Simulation summary

Crystal	Space group	System	Theory	Result
strontium gallate (SrGa2O4)	P21/m, No. 11	same cell size and shape as SrIn2O4	HSE	theoretical smallest direct gap 3.701 eV
Al8HfZr3	P3m1, No. 156	-	GGA-PBEsol	density of states within about 0.4 eV of the Fermi level 0.373 states/eV per atom; shear modulus (Hill average) 94.26 GPa; Young's modulus (Hill average) 224.5 GPa; elastic constant C11 256.8 GPa; elastic constant C12 53.24 GPa; elastic constant C13 59.11 GPa
HfO8SiTi2	Cmm2, No. 35	at 6 gigapascals	MACE-MPA-0 (machine-learned potential)	volume 10.1 Å³/atom
Al4MgY	P-3m1, No. 164	-	r²SCAN	formation energy -0.30 eV/atom
CdCuInMgSe4	Cm, No. 8	-	GGA-PBEsol	bulk modulus 54 GPa
F6Fr3Sc	I4/m, No. 87	-	r²SCAN	lowest optical phonon at the zone centre (negative if imaginary) 22.04 cm⁻¹; mean electronic relative permittivity 2.367; long-wavelength refractive index (mean over directions) 1.538; birefringence (extraordinary less ordinary index) 0.008
HfPdAgSn	F-43m	-	GGA-PBEsol	density of states within about 0.2 eV of the Fermi level 0.361 states/eV per atom; mean Fermi velocity 6.705 10⁵ m/s; elastic constant C11 137.9 GPa; elastic constant C12 141.8 GPa; elastic constant C44 62.76 GPa
magnesium indium sulfide (MgIn2S4)	I-42m, No. 121	-	r²SCAN	theoretical smallest direct gap 2.204 eV
Mo2AuC	P63/mmc	-	GGA-PBEsol	volume 13.7 Å³/atom
BaLu2Se6Sr	Cm, No. 8	-	MACE-MPA-0+D3(BJ) (machine-learned potential)	bulk modulus 30 GPa
HfV2C2	R-3m	-	HSEsol	lowest optical phonon at the zone centre (negative if imaginary) 143.2 cm⁻¹
CuLaN	P42/mmc, No. 131	-	MACE-MPA-0 (machine-learned potential)	shear modulus (Hill average) 38.23 GPa; Young's modulus (Hill average) 100.0 GPa; elastic constant C11 177.4 GPa; elastic constant C12 54.37 GPa; elastic constant C13 55.29 GPa; elastic constant C33 113.6 GPa
Au2RuY3	P4/mmm, No. 123	-	HSE	density of states within about 0.2 eV of the Fermi level 0.501 states/eV per atom
MgCdZnSe3	P1	-	GGA-PBEsol	volume 25.4 Å³/atom
AlGaIn2Te4	C2, No. 5	-	AM05	volume 36.4 Å³/atom
Mo2RhTa3	P4/mmm, No. 123	-	HSE	volume 16.3 Å³/atom